Co3Fe [R-3m] by PBEsol → net magnetic moment 1.78 μB per atom
InMn2CuTe4 [I-42m] by r2SCAN → net magnetic moment 0.00 μB per atom